compound; symmetry; case; theory; result
tetragonal TaNbWMo; P4mm; -; WC; enthalpy of formation -0.12 eV atom⁻¹
La2Zr2O5Te2; I4/mmm; at 12 GPa; DFT (r2SCAN); calculated minimum direct band gap 0.950 eV